Formula, System, Theory, Remark, "Dopant scattering potential for electrons (rms matrix element times cell volume, between states 0.66 Å⁻¹ apart and 0.12 eV from the band edge) [eV Å³]"
anatase TiO2 (I41/amd) with Ce on 3.12% of the Ti sites (9.1×10²⁰ cm⁻³), "periodic array of neutral dopants, at the undoped r2SCAN lattice, no spin-orbit coupling", LAK on r2SCAN geometries, not checked against measurements, 73